First-principles data

With DFT (r2SCAN), we obtain for migration of the iodine interstitial in hexagonal TaN (tantalum nitride) (#187) (at rest I takes a site of N and pushes that atom out, at the highest saddle for diffusion within the (001) plane, I next to 4 N and 4 Ta, host N/Ta displaced off the lattice sites) a minimum I-N distance of 2.19 Å, a minimum I-Ta distance of 2.38 Å, an I offset from the closest perfect-lattice N position (a vacancy) of 1.11 Å and an off-centre distance of I from the nearest Ta vacancy site of 1.2 Å.